Calculated properties

* FSSr (space group Cmce): HSE06 computed band gap E$_{g}$ 2.73 eV
* RbCa7W7ReO32 (space group P-4): r2SCANh computed band gap E$_{g}$ 3.69 eV
* CHfZr (space group Imma): r2SCAN computed band gap E$_{g}$ 0.00 eV
* Pd$_{4}$Sn (space group I4/m): r2SCAN bulk modulus K 172 GPa
* As$_{11}$Br$_{12}$RhS$_{12}$ (space group P1): HSE06+D3 computed band gap E$_{g}$ 2.24 eV
* Ag$_{2}$CsSe$_{4}$V (space group Ama2): r2SCAN+rVV10 magnetization M 0.00 μB/atom
* NaO$_{6}$SbSr$_{3}$ (space group R$\bar{3}$c), (11$\bar{2}$0) facet: r2SCAN ionization potential (IP) 3.94 eV
* BiP$_{9}$ (space group P2$_{1}$/c), (0 1 1) facet: r2SCAN surface energy 0.06 J m⁻²
* LiAc2NbO6 (space group P21/c), (10-1) surface: r2SCAN surface energy 0.93 J m⁻²
* Ca$_{2}$MgMoO$_{6}$ (space group P2$_{1}$/c): HSE06 computed min. direct gap 4.03 eV, computed SOC-corrected band gap 3.93 eV
* Al$_{3}$Cs$_{3}$Sb$_{4}$ (space group P2$_{1}$/c): r2SCAN formation enthalpy -0.48 eV atom⁻¹
* MoTe$_{4}$W (space group P$\bar{6}$m2), (10$\bar{1}$3) facet: r2SCAN+rVV10 (remark: may be polar) surface energy 0.84 J m⁻²
* AuCa$_{8}$Gd$_{15}$O$_{32}$ (space group C2/m): r2SCAN signed distance to the hull of all other phases (positive above) 100 meV per atom
* LaSb3S6 (space group P21/m), (100) surface: r2SCAN+rVV10 surface energy 0.28 J m⁻²
* TaGa (space group Cmcm): r2SCAN density 12.87 g/cc, signed distance to the hull of all other phases (positive above) 52 meV per atom, atomization energy per atom 5.67 eV atom⁻¹, density of states at the Fermi level 0.21 per eV per atom
* InO$_{14}$P$_{2}$Sb$_{3}$ (space group R$\bar{3}$m): rev-vdW-DF2 density 4.73 g/cc, signed distance to the hull of all other phases (positive above) 23 meV per atom
* Gd12Al17Si3O45N3 (space group P1): r2SCAN shear modulus μ 109 GPa, modulus of elasticity in tension 273 GPa
* SrZrN2 (space group R-3m), elements: metals: r2SCAN lowest antisite pair formation energy 2.07 eV
* Hf$_{5}$N$_{10}$Y$_{4}$ (space group P2/m), (1 0 $\bar{2}$) facet: LDA surface energy 1.59 J m⁻²
* Cu2ZnS3 (space group P63/mmc): r2SCAN+rVV10 density 4.60 g/cc, signed distance to the hull of all other phases (positive above) 194 meV per atom, atomization energy per atom 3.52 eV atom⁻¹, density of states at the Fermi level 0.16 per eV per atom
* CuMgMo$_{3}$Na$_{3}$O$_{12}$ (space group Ia$\bar{3}$): r2SCAN magnetization M 0.00 μB/atom
* AgAlF$_{6}$ (space group R$\bar{3}$): r2SCAN+rVV10 shear modulus μ 40 GPa, modulus of elasticity in tension 97 GPa
* N$_{9}$Pd$_{8}$Zr$_{12}$ (space group R$\bar{3}$): r2SCAN average volume per atom 14.0 A^3/atom
* Fe2TcIn (space group Cmcm): r2SCAN formation enthalpy 0.01 eV atom⁻¹